{"formula": "YSc2GaN4", "sg": "I4/mmm", "xc": "PET-OMat-S (machine-learned potential)", "formation enthalpy [eV atom⁻¹]": -1.3}
{"formula": "orthorhombic BaCoOSe", "sg": "#63", "xc": "PBE", "formation enthalpy [eV atom⁻¹]": -1.4}
{"formula": "rhombohedral chromium iridium silicide CrIr3Si4", "sg": "#146", "xc": "PBEsol", "formation enthalpy [eV atom⁻¹]": -0.5}
{"formula": "orthorhombic titanium tin oxide Ti2Sn3O10", "sg": "#65", "xc": "r2SCAN", "formation enthalpy [eV atom⁻¹]": -2.4}
{"formula": "In4B2P3Sb3", "sg": "P3m1", "xc": "LDA", "remark": "doubtful: it includes the strain energy of another functional's geometry", "formation enthalpy [eV atom⁻¹]": 0.1}
{"formula": "orthorhombic Ge2NBr", "sg": "#31", "xc": "PBE", "remark": "doubtful: it includes the strain energy of another functional's geometry", "formation enthalpy [eV atom⁻¹]": -0.1}
{"formula": "cubic Mn3AsF12", "sg": "#229", "xc": "PBE+U", "formation enthalpy [eV atom⁻¹]": -2.7}
{"formula": "Ni6CSn2", "sg": "P-62m", "xc": "PBE", "formation enthalpy [eV atom⁻¹]": 0.1}